Calculated properties

## rhombohedral NdMg2SbO6 (R-3)
r2SCAN meta-GGA results
binding energy of a hydrogen-like donor: 59.45 meV
orbital radius of a hydrogen-like donor: 10.2 Å
static permittivity that screens a point charge: 12.0

## rhombohedral ordered Sn1.5Ge1.5N4 (R-3m)
r2SCAN meta-GGA results
binding energy of a hydrogen-like donor: 8.9 meV
orbital radius of a hydrogen-like donor: 48.9 Å
static permittivity that screens a point charge: 16.7

## orthorhombic NaCd2ScHf2S8 (P2221)
r2SCAN+rVV10 results
binding energy of a hydrogen-like donor: 22.2 meV
orbital radius of a hydrogen-like donor: 20.4 Å
static permittivity that screens a point charge: 15.9

## orthorhombic In3AsSe3 (Pmn21)
r2SCAN+rVV10 results
binding energy of a hydrogen-like donor: 10.3 meV
orbital radius of a hydrogen-like donor: 57.7 Å
static permittivity that screens a point charge: 12.2

## orthorhombic Bi2SiO5 (Cmc21)
r2SCAN meta-GGA results
binding energy of a hydrogen-like donor: 12.3 meV
orbital radius of a hydrogen-like donor: 18.0 Å
static permittivity that screens a point charge: 32.9

## B1 MgSe
r2SCAN meta-GGA results
binding energy of a hydrogen-like donor: 16.9 meV
orbital radius of a hydrogen-like donor: 24.2 Å
static permittivity that screens a point charge: 17.4

## trigonal Ba3Ga3Sn2SbO14 (P321)
r2SCAN meta-GGA results
binding energy of a hydrogen-like donor: 56.6 meV
orbital radius of a hydrogen-like donor: 11.2 Å
static permittivity that screens a point charge: 11.7

## tetragonal MgGa2GeN4 (P-42m)
r2SCAN meta-GGA results
binding energy of a hydrogen-like donor: 32.6 meV
orbital radius of a hydrogen-like donor: 23.4 Å
static permittivity that screens a point charge: 9.4

## Sr2Cd(PO4)2 (R3)
r2SCAN meta-GGA results
binding energy of a hydrogen-like donor: 52.91 meV
orbital radius of a hydrogen-like donor: 8.8 Å
static permittivity that screens a point charge: 16.8

## Ca3GeSe2S2 (P21)
r2SCAN+rVV10 results
binding energy of a hydrogen-like donor: 26.1 meV
orbital radius of a hydrogen-like donor: 20.2 Å
static permittivity that screens a point charge: 13.3

## triclinic Ag2Hg2SiSe3S2 (P1)
r2SCAN meta-GGA results
binding energy of a hydrogen-like donor: 4.4 meV
orbital radius of a hydrogen-like donor: 77.8 Å
static permittivity that screens a point charge: 20.9

## orthorhombic InGaO3 (Pna21)
DFT-LDA results
binding energy of a hydrogen-like donor: 8.7 meV
orbital radius of a hydrogen-like donor: 44.0 Å
static permittivity that screens a point charge: 19.0

## monoclinic ordered In0.5Ga1.5GeS (Pc)
r2SCAN meta-GGA results
binding energy of a hydrogen-like donor: 5.0 meV
orbital radius of a hydrogen-like donor: 95.5 Å
static permittivity that screens a point charge: 15.1

## tetragonal CuGa2Al2Sb3Te2 (I-4m2)
r2SCAN meta-GGA results
binding energy of a hydrogen-like donor: 7.6 meV
orbital radius of a hydrogen-like donor: 73.6 Å
static permittivity that screens a point charge: 12.9

## tetragonal ordered Mg0.5Hg0.25Zn0.25Se (I-42m)
r2SCAN+rVV10 results
binding energy of a hydrogen-like donor: 22.7 meV
orbital radius of a hydrogen-like donor: 31.7 Å
static permittivity that screens a point charge: 10.0

## rhombohedral Ga7SiCN7 (R3m)
r2SCAN meta-GGA results
binding energy of a hydrogen-like donor: 28.4 meV
orbital radius of a hydrogen-like donor: 24.1 Å
static permittivity that screens a point charge: 10.5

## tetragonal AgZn2AlTe4 (I-42m)
r2SCAN meta-GGA results
binding energy of a hydrogen-like donor: 17.3 meV
orbital radius of a hydrogen-like donor: 40.6 Å
static permittivity that screens a point charge: 10.3

## rhombohedral Pb3SnO6 (R3)
r2SCAN meta-GGA results
binding energy of a hydrogen-like donor: 17.1 meV
orbital radius of a hydrogen-like donor: 9.0 Å
static permittivity that screens a point charge: 45.4

## Mg3CdS4 (Pm-3m)
r2SCAN+rVV10 results
binding energy of a hydrogen-like donor: 11.8 meV
orbital radius of a hydrogen-like donor: 35.0 Å
static permittivity that screens a point charge: 17.3

## SrCaSi (Pnma)
r2SCAN meta-GGA results
binding energy of a hydrogen-like donor: 8.5 meV
orbital radius of a hydrogen-like donor: 33.3 Å
static permittivity that screens a point charge: 24.5

## SnGeO3 (R-3)
DFT (PBEsol) results
binding energy of a hydrogen-like donor: 175.5 meV
orbital radius of a hydrogen-like donor: 4.1 Å
binding energy of a hydrogen-like acceptor: 96.1 meV
orbital radius of a hydrogen-like acceptor: 7.2 Å
static permittivity that screens a point charge: 10.3

## triclinic Zn6In5GaAs6Te6 (P1)
r2SCAN+rVV10 results
binding energy of a hydrogen-like donor: 5.2 meV
orbital radius of a hydrogen-like donor: 105.1 Å
static permittivity that screens a point charge: 13.1

## 1T-ZrS2 (P-3m1)
r2SCAN+rVV10 results
binding energy of a hydrogen-like donor: 32.0 meV
orbital radius of a hydrogen-like donor: 9.9 Å
static permittivity that screens a point charge: 23.7

## pyrite-type SiO2 (Pa-3)
r2SCAN meta-GGA results
binding energy of a hydrogen-like donor: 31.19 meV
orbital radius of a hydrogen-like donor: 16.0 Å
static permittivity that screens a point charge: 14.4

## AgHgZnGaSe4 (I-4)
r2SCAN+rVV10 results
binding energy of a hydrogen-like donor: 5.2 meV
orbital radius of a hydrogen-like donor: 101.4 Å
static permittivity that screens a point charge: 13.7

## monoclinic ThSiSeS3 (C2)
r2SCAN meta-GGA results
binding energy of a hydrogen-like donor: 65.7 meV
orbital radius of a hydrogen-like donor: 7.9 Å
static permittivity that screens a point charge: 13.8

## rhombohedral AuScO2 (R-3m)
r2SCAN meta-GGA results
binding energy of a hydrogen-like donor: 73.3 meV
orbital radius of a hydrogen-like donor: 6.9 Å
static permittivity that screens a point charge: 13.4

## chalcopyrite InAlAs2 (I-42d)
r2SCAN meta-GGA results
binding energy of a hydrogen-like donor: 7.5 meV
orbital radius of a hydrogen-like donor: 77.1 Å
static permittivity that screens a point charge: 12.4

## AgCuCdSiSe4 (I-4)
r2SCAN meta-GGA results
binding energy of a hydrogen-like donor: 14.9 meV
orbital radius of a hydrogen-like donor: 45.9 Å
static permittivity that screens a point charge: 10.5

## orthorhombic Mg2Hg7Se2S7 (Imm2)
r2SCAN+rVV10 results
binding energy of a hydrogen-like donor: 3.2 meV
orbital radius of a hydrogen-like donor: 127.8 Å
static permittivity that screens a point charge: 17.5

## tetragonal NaHg2InS4 (I-42m)
r2SCAN meta-GGA results
binding energy of a hydrogen-like donor: 11.6 meV
orbital radius of a hydrogen-like donor: 44.4 Å
static permittivity that screens a point charge: 13.9

## orthorhombic Zn16In2O19 (Immm)
r2SCAN meta-GGA results
binding energy of a hydrogen-like donor: 6.2 meV
orbital radius of a hydrogen-like donor: 44.8 Å
static permittivity that screens a point charge: 28.1